* rutile IrO2: GGA-PBEsol density of electronic states g(E) within roughly 0.2 eV on either side of the Fermi level 0.483 states/eV per atom
* Rh3Sn(10-10) (P6_3/mmc), slab thickness = 9.6 Å: GGA-PBEsol density of electronic states g(E) within roughly 0.2 eV on either side of the Fermi level 0.938 states/eV per atom